DFT results

* monoclinic Pd3La2Ge5 (space group C2/c, no. 15), Vac_Ge (q = 0) defect (site 1 of 3), 40-atom cell, chemical potentials of the pure elements: DFT-HSE06 (remark: doubtful: it includes the strain energy of another functional's geometry) defect formation energy 1.07 eV
* rhombohedral Zn7S2Te5 (space group R3m, no. 160), Te_Zn (q = 0) defect (site 7 of 7), 42-atom cell, chemical potentials of the pure elements: r2SCAN+SOC (remark: doubtful: it includes the strain energy of another functional's geometry) defect formation energy 2.13 eV
* tetragonal Pt6CrSb (space group P4/mmm, no. 123), Vac_Pt (q = 0) defect (next to 2 Cr, 8 Pt and 2 Sb), 32-atom cell, chemical potentials of the pure elements: PET-OMat-S (machine-learned potential) defect formation energy 0.80 eV
* tetragonal La8Ge5Te (space group I-4, no. 82), Vac_Ge (q = 0) defect (site 2 of 2), 28-atom cell, chemical potentials of the pure elements: DFT-r2SCAN defect formation energy 3.14 eV